DFT results

Calculations on Ge2 K1 Se4 [Cm] with HSE06 yield a calculated minimum direct band gap of 2.48 eV and a calculated band gap including spin-orbit coupling of 2.20 eV.